Compound & Case & Method & Remark & Result \\
\hline
V_O + 2F defect close to the β-Ga2O3(-201)/amorphous SiO2 interface & distance into β-Ga2O3 from interface 1: 1.0 Å & HSE & one site in one model; not checked against measurements & binding energy (positive if bound) relative to 2 separate atoms of interstitial F 5.7 Å into the amorphous SiO2 (Fermi level at the VBM of β-Ga2O3) -0.57 eV; binding energy (positive if bound) relative to 2 separate atoms of interstitial F 5.7 Å into the amorphous SiO2 (Fermi level at mid-gap of β-Ga2O3) 1.63 eV; binding energy (positive if bound) relative to 2 separate atoms of interstitial F 5.7 Å into the amorphous SiO2 (Fermi level at the CBM of β-Ga2O3) 0.58 eV \\
amorphous In-Zn mixed oxide with a molar In-to-Zn ratio of 5:1 & O atom (bonded to 3 In at 2.09 to 2.13 Å) (the lower in coupling of 2 such), defect-free quenched configuration #6 & r²SCAN & such values missed their lab check; a learned potential made the glass & C_Q(¹⁷O) 3.52 MHz; electric-field-gradient (EFG) asymmetry η 0.64 \\
H/Si(110) (1 ML, on-top sites) & ordered monolayer of the alkyne C12H5F17 (Si-H* + R-C≡CH → Si-CH=CHR*, R = 1H,1H,2H,2H-perfluorodecyl) & r2SCAN+rVV10 on rev-vdW-DF2 geometries & this kind of calculation missed its lab check & surface density that minimises the energy per molecule, of the two values 2.39 and 3.19 3.19 molecules/nm² \\
polar orthorhombic (Pca21) Hf0.5Zr0.5O2 with Tm on 6.25% of the cation sites and compensating vacancies on 1.56% of the O sites & zero stress, one Hf15Zr15Tm2O63 SQS supercell, coherent switching path through the t-phase & r2SCAN+rVV10 & not checked against measurements & energy barrier to polarisation reversal, ΔE_b 45.4 meV per formula unit; energy of the switched state relative to the initial state, with the dopant sites unchanged 13.2 meV per formula unit; spontaneous polarization P_s (half the switched charge along c) 49.3 μC cm⁻² \\
amorphous In-Ga oxide (In:Ga = 1:1) & Ga atom (bonded to 4 O at 1.81 to 1.87 Å), defect-free, quenched sample 8 & HSE06 on r2SCAN geometries & such values missed their lab check; a learned potential made the glass & quadrupole interaction constant C_Q of the ⁷¹Ga nucleus 24.8 MHz \\
amorphous oxide with a metal composition of In:Ga:Zn = 3:2:1 & O atom (bonded to 1 In, 1 Ga and 1 Zn; 3.72 Å from the defect) at an O vacancy (charge +2; the missing O was bonded to 1 Ga and 3 Zn; nearest metals Zn at 2.4 Å, Zn at 2.5 Å, Zn at 2.6 Å, Ga at 2.7 Å and In at 3.1 Å) & r²SCAN & such values missed their lab check; a learned potential made the glass & C_Q(¹⁷O) 4.98 MHz; electric-field-gradient (EFG) asymmetry η 0.43 \\
4H-SiC & B on the Si site paired with Ga on the Si site, 4H, q = 0, Si site (4 × C at 1.89–1.90 Å) & r²SCAN & - & net atomic charge from Bader analysis for one C atom 6.3 Å from the center of the defect -2.73 e \\
formation of H2SO4 and Si(OH)2(SiH3)2 from S(O)2(OH)(OOH) and SiH(OH)(SiH3)2 in aqueous solution & purely implicit solvation in pure water, undissociated molecules at 1 M & r2SCAN-D4/SMD//B3LYP-D4 & checked against only a few measurements & G(products) − G(reactants) at 25 °C -440.5 kJ mol⁻¹ \\
clean C54-TiSi2(001) & Br atom (in Br2Si; bonded to Si, and to Ti of the surface; one of 2 alike) of reacted SiBr4 (split into Br2Si (on Si and Ti) and 2 × Br (on Ti)), surface coverage 0.64 nm⁻² & PBEsol ΔSCF on r2SCAN+rVV10 geometries & not checked against measurements; the thin slab distorts; the surface is metastable, as it has a lower form; other products may be lower & BE(Br 3d5/2) + Φ(adsorbate-free surface) − BE(Br 3d5/2, Br bonded to Si in SiBr4 gas) -3.15 eV \\
wurtzite CdS (P63mc) with I on 2.78% of the S sites (5.5×10²⁰ cm⁻³) & periodic array of neutral dopants, at the undoped r2SCAN+rVV10 lattice, no spin-orbit coupling & TASK on r2SCAN geometries & the same calculation in HSE06 missed its lab check & theoretical change in E_g with doping (host-like valence edge to host-like conduction edge) -0.043 eV \\
vacuum-separated Hf0.5Zr0.5O2 (101) slab containing 8 cation planes and constructed from the nonpolar orthorhombic structure (space group Pbcn) & 4.9 x 5.7 x 5.2 Å reference cell for hkl, interleaved Hf and Zr planes, top and bottom surfaces each with 3 H2O adsorbed per 41 Å² cell & r2SCAN+rVV10 & not checked against measurements & relative energy (references: bulk monoclinic P21/c and free H2O, 0 K) 113.0 meV per cation; bulk energy difference ΔE, parent phase minus monoclinic (P21/c) phase 131.9 meV per cation \\
Ga2O3 in the amorphous phase & Ga atom (bonded to 4 O; 2.43 Å from the defect) at an O vacancy holding two H (charge +2; as one H on metal and a hydroxyl; the missing O was bonded to 3 Ga; nearest metals Ga at 1.8 Å, Ga at 1.9 Å, Ga at 2.3 Å, Ga at 3.0 Å and Ga at 3.7 Å) & HSE06 on r2SCAN geometries & such values missed their lab check; a learned potential made the glass & quadrupole interaction constant C_Q of the ⁷¹Ga nucleus -20.9 MHz \\